Computed values

orthorhombic Y-Pd-Pt compound Y2Pd5Pt in Pbam was studied in r2SCAN, where its Vzz(Y) equals 0.78 ×10²¹ V/m² and its asymmetry parameter of the electric field gradient at Y equals 0.01. orthorhombic Cs3OCl in Pnma was studied in r²SCAN+rVV10, where its Vzz(O) equals 0.77 ×10²¹ V/m², its asymmetry parameter of the electric field gradient at O equals 0.95, its modulus of the oxygen nuclear quadrupole coupling e²Qq/h equals 0.475 MHz, its highest zero-field quadrupole resonance frequency of the O nuclei equals 0.127 MHz, its Vzz(Cl) equals -0.86 ×10²¹ V/m² and its asymmetry parameter of the electric field gradient at Cl equals 0.84. monoclinic potassium cobalt tantalum selenide (KCoTaSe3) in P2_1/m was studied in r2SCAN, where its Vzz(K) equals -1.71 ×10²¹ V/m², its asymmetry parameter of the electric field gradient at K equals 0.08, its modulus of the potassium nuclear quadrupole coupling e²Qq/h equals 2.50 MHz, its highest zero-field quadrupole resonance frequency of the K nuclei equals 1.25 MHz, its Vzz(Co) equals 5.60 ×10²¹ V/m² and its asymmetry parameter of the electric field gradient at Co equals 0.76. orthorhombic Zr-Ag-Al compound Zr2Ag2Al in Cmmm was studied in r2SCAN, where its Vzz(Al) equals -2.55 ×10²¹ V/m², its asymmetry parameter of the electric field gradient at Al equals 0.04, its modulus of the aluminum nuclear quadrupole coupling e²Qq/h equals 9.05 MHz and its highest zero-field quadrupole resonance frequency of the Al nuclei equals 2.72 MHz. Within r2SCAN, Sr2Ni4InGe3 in P-4m2 is found to have a Vzz(Sr) of 1.94 ×10²¹ V/m², an asymmetry parameter of the electric field gradient at Sr of 0.45, a modulus of the strontium nuclear quadrupole coupling e²Qq/h of 14.3 MHz, a highest zero-field quadrupole resonance frequency of the Sr nuclei of 2.35 MHz, a Vzz(In) of -7.06 ×10²¹ V/m² and an asymmetry parameter of the electric field gradient at In of 0.00. Within r2SCAN, tetragonal La-Rh-Pd-Sn compound LaRhPdSn2 in P4/nmm is found to have a Vzz(La) of 2.22 ×10²¹ V/m², an asymmetry parameter of the electric field gradient at La of 0.00, a modulus of the lanthanum nuclear quadrupole coupling e²Qq/h of 11.0 MHz, a highest zero-field quadrupole resonance frequency of the La nuclei of 2.36 MHz, a Vzz(Rh) of -2.17 ×10²¹ V/m² and an asymmetry parameter of the electric field gradient at Rh of 0.00. Within r2SCAN, tetragonal rubidium strontium tin oxide (Rb2SrSnO4) in I-4 is found to have a Vzz(O) of 8.25 ×10²¹ V/m², an asymmetry parameter of the electric field gradient at O of 0.37, a modulus of the oxygen nuclear quadrupole coupling e²Qq/h of 5.11 MHz and a highest zero-field quadrupole resonance frequency of the O nuclei of 1.49 MHz. Within r2SCAN, orthorhombic Mg-Ti-Pt compound MgTi2Pt3 in Cmmm is found to have a Vzz(Mg) of -0.16 ×10²¹ V/m², an asymmetry parameter of the electric field gradient at Mg of 0.03, a modulus of the magnesium nuclear quadrupole coupling e²Qq/h of 0.753 MHz and a highest zero-field quadrupole resonance frequency of the Mg nuclei of 0.226 MHz.